[DFT (PBEsol)] Pd2GaAl2 (space group P-3m1): resistivity times mean free path, ρλ (along c) = 21.69 10⁻¹⁶ Ω m²
[r2SCAN meta-GGA] HfCuSn (space group P4/nmm): resistivity times mean free path, ρλ (along c) = 15.58 10⁻¹⁶ Ω m²
[DFT (PBEsol)] MgCdCu (space group P4/nmm), lattice parameters set to MgAgCu values (remark: doubtful: it relaxed to a cell whose proportions differ from the given one's by over 8%): resistivity times mean free path, ρλ (along c) = 12.17 10⁻¹⁶ Ω m²
[r2SCAN meta-GGA] CaScTaAu2 (space group I-4m2): resistivity times mean free path, ρλ (along c) = 40.99 10⁻¹⁶ Ω m²
[r2SCAN meta-GGA] Zr4AgZn (space group P4/mmm), lattice parameters set to Ti4AgZn values: resistivity times mean free path, ρλ (along c) = 15.19 10⁻¹⁶ Ω m²
[r2SCAN meta-GGA] YAu2In2 (space group I4/mmm): resistivity times mean free path, ρλ (along c) = 19.41 10⁻¹⁶ Ω m²
[r2SCAN meta-GGA] Hf3N2 (space group R-3m), on the lattice of Ti3N2: resistivity times mean free path, ρλ (along c) = 15.49 10⁻¹⁶ Ω m²
[GAM] YAlSi (space group P-6m2) (remark: doubtful: it relaxed to a cell whose proportions differ from the given one's by over 8%): resistivity times mean free path, ρλ (along c) = 51.74 10⁻¹⁶ Ω m²